First-principles data

[r²SCAN+rVV10 on rescaled PBEsol geometries] aluminum in #225, [11-2]-oriented open step edge on the (111) face, no reconstruction, monolayer-high (remark: this method missed its lab check; not converged with the slab's thickness or the k-mesh; not resolved from 1): ratio of step energies (this one's per length to that of the A step (close-packed, with a square microfacet)) = 1.04